Simulation summary

- GaN with dual cation substitution by Zn (25%) and Sn (25%) in the layered-hexagonal (h-BN-type) phase, layers held planar, stress-free, one quasi-random Ga24Zn12Sn12N48 cell: LDA (remark: not checked against measurements) lattice constant a 3.382 Å, lattice constant c 4.786 Å
- rock-salt GaN co-doped with 8.33 at.% Li and 16.7 at.% Hf (cation basis), stress-free, one quasi-random Ga36Hf8Li4N48 cell: LDA (remark: not checked against measurements) lattice constant a 4.266 Å
- zinc blende Zn0.67Mg0.33O with uncompensated vacancies on 4.17% of the O sites, stress-free, one quasi-random Zn32Mg16O46 cell: r²SCAN+rVV10 (remark: not checked against measurements) lattice constant a 4.513 Å
- rock-salt AlN co-doped with 16.7 at.% Ga and 16.7 at.% Lu (cation basis), stress-free, one quasi-random Al32Ga8Lu8N48 cell: PBEsol (remark: not checked against measurements) lattice constant a 4.220 Å
- Pca2₁ ZrO2 with 6.25% Al on cation sites and 3.12% Cl on anion sites, stress-free, one quasi-random Zr30Al2O62Cl2 cell: PBEsol (remark: not checked against measurements) lattice constant a 5.309 Å, lattice constant b 5.056 Å, lattice constant c 5.086 Å
- anatase TiO2 with 1 B for Ti and 1 Ta for Ti in 16 formula units, lowest arrangement found, stress-free, space group P1, the ideal anatase cell's axes a ≤ b: r²SCAN+rVV10 (remark: not checked against measurements) lattice constant a 3.786 Å, lattice constant b 3.787 Å, lattice constant c 9.491 Å, volume per formula unit 34.02 Å³, largest deviation of a cell angle from 90° 0.8 degrees
- polar orthorhombic (Pca21) Hf0.5Zr0.5O2 with Al on 3.12% of the cation sites, Gd on 3.12% of the cation sites and compensating vacancies on 1.56% of the O sites, stress-free, one quasi-random Hf15Zr15AlGdO63 cell: LDA (remark: not checked against measurements) lattice constant a 5.200 Å, lattice constant b 5.008 Å, lattice constant c 5.034 Å
- boron and yttrium co-doped zinc blende AlN, 8.33 at.% B and 8.33 at.% Y on the cation sublattice, stress-free, one quasi-random Al40B4Y4N48 cell: r²SCAN+rVV10 (remark: not checked against measurements) lattice constant a 4.379 Å
- a (001) superlattice of perovskite CaTiO3 and CaHfO3, 1 and 1 cation planes in turn, stress-free, space group P21, pseudocubic axes a ≤ b: PBEsol (remark: not checked against measurements) lattice constant a 3.896 Å, lattice constant b 3.907 Å, lattice constant c 3.887 Å, volume per formula unit 59.14 Å³, mean bond angle at the anions that join octahedra 149.1 degrees, largest deviation of a cell angle from 90° 1.7 degrees
- polar orthorhombic (Pca21) ZrO2 with La on 12.5% of the cation sites and Mo on 6.25% of the cation sites, stress-free, one quasi-random Zr26La4Mo2O64 cell: LDA (remark: not checked against measurements) lattice constant a 5.279 Å, lattice constant b 5.093 Å, lattice constant c 5.107 Å
- rock salt Al0.67Sc0.33N with C on 2.08% of the anion sites and O on 2.08% of the anion sites, stress-free, one quasi-random Al32Sc16CN46O cell: r2SCAN (remark: not checked against measurements) lattice constant a 4.222 Å
- zinc and zirconium co-doped zinc blende Al0.75Sc0.25N, 4.17 at.% Zn and 4.17 at.% Zr on the cation sublattice, stress-free, one quasi-random Al32Sc12Zr2Zn2N48 cell: r²SCAN+rVV10 (remark: not checked against measurements) lattice constant a 4.524 Å
- Sr5Ti4O13 in the Ruddlesden-Popper structure with 1 substitutional Ba on the Sr sublattice per 2-formula-unit cell, stress-free, space group P1, the ideal Ruddlesden-Popper cell's axes a ≤ b: PBEsol (remark: not checked against measurements) lattice constant a 3.900 Å, lattice constant b 3.901 Å, lattice constant c 35.864 Å, volume per formula unit 272.78 Å³, mean bond angle at the anions that join octahedra 176.5 degrees
- perovskite-type SrHfO3 in which carbon replaces 1 of the hafnium atoms in 8 formula units, stress-free, space group P1, pseudocubic axes a ≤ b ≤ c: PBEsol (remark: not checked against measurements) lattice constant a 4.062 Å, lattice constant b 4.063 Å, lattice constant c 4.079 Å, volume per formula unit 67.30 Å³, mean bond angle at the anions that join octahedra 154.7 degrees, largest deviation of a cell angle from 90° 1.0 degrees
- a (001) superlattice of perovskite SrTiO3 and LaScO3, 1 and 1 cation planes in turn, stress-free, space group Pc, pseudocubic axes a ≤ b: r²SCAN+rVV10 (remark: not checked against measurements) lattice constant a 3.982 Å, lattice constant b 3.982 Å, lattice constant c 3.970 Å, volume per formula unit 62.96 Å³, mean bond angle at the anions that join octahedra 158.1 degrees, largest deviation of a cell angle from 90° 0.1 degrees
- zb ZnO with 2.08% anion substitution by Se, stress-free, Zn48O47Se cell: LDA (remark: not checked against measurements) lattice constant a 4.511 Å